monoclinic HfWO5 [Pc, no. 7]
functional: GGA-PBE
average distance from the Hf site to its 5 nearest neighbors: 2.057 angstrom